Computed values

VASP (PBEsol with hybrid band edges) gives CuI with Li impurities at 10^17.9 cm⁻³, grown at 280 °C under conditions corresponding to 1 on a scale from anion-poor (0) to anion-rich (1) a log10 hole carrier concentration (cm-3) of 19.28, an acceptor level measured from the valence-band edge of 0.150 eV and a base-10 logarithm of the compensating charge per cubic centimeter of 17.17. r²SCAN predicts that CaSbO2I (Cmcm) has a cell volume per atom of 20.6 Å³/atom.